monoclinic RhCo (P21/m), on the lattice of CoFe by RPBE => calculated band gap 0.00 eV
monoclinic Zn2CdMgSe4 (Cm) by HSE06@PBE => calculated band gap 2.26 eV
MgCd2CuO4 (Amm2) by DFT (LDA) => calculated band gap 0.00 eV
tetragonal ordered CdS0.5Se0.5 (P-4m2), -2% uniaxial strain along [100] by PBEsol+D3 => calculated band gap 0.84 eV